DFT results

| Crystal | Space group | Method | Remark | ΔE$_f$ [eV per atom] |
|---|---|---|---|---|
| Lu$_2$Si$_2$O$_7$ | No. 227 | revTPSS | doubtful: it includes the strain energy of another functional's geometry | -3.22 |
| RhAuMnHf | No. 216 | DFT-LDA | doubtful: it includes the strain energy of another functional's geometry | -0.23 |